compound  system  method  remark  molecular adsorption energy (negative if bound) [eV]
methylated amorphous SiO2 (a model of SiOCH), with 2.8 Si-CH3 and 1.4 OH per nm²  bis(cyclopentadienyl)dihydridomolybdenum adsorbed, 1.45 nm² cell  HSE06-D3(BJ)//r²SCAN+rVV10  not checked against measurements; one patch of a glass that a learned potential made; the slab may have a lower form  -1.02
amorphous Si3N4, surface groups: 4.3 NH2/nm² + 4.3 NH/nm²  MoO2Cl2 adsorbed on a full inhibitor layer of butanoic acid (bound by nPrCOOH + NH2* → C4H7O2* + NH3; 4.3 per nm²), 1.16 nm² supercell  rev-vdW-DF2//r²SCAN+rVV10  not checked against measurements; one patch of a glass that a learned potential made; the slab has a lower form  -0.75
W(110) (clean surface)  MoOCl4 adsorbed on a full inhibitor layer of butanal (bound by butanal → C4H7O* + ½ H2; 4.0 per nm²), 1.48 nm² supercell  r²SCAN+rVV10  not checked against measurements; it binds more strongly between the inhibitors; the adsorbed precursor is ionized, so this holds only at about one per cell  -1.36
bare amorphous Al2O3  tetrakis(dimethylamido)hafnium adsorbed on a full inhibitor layer of (dimethylamino)trimethylsilane (bound by SiMe3(NMe2) → SiC4H12N* + CH3*; 0.9 per nm²), 1.11 nm² cell  r²SCAN+rVV10  not checked against measurements; one patch of a glass that a learned potential made  -1.09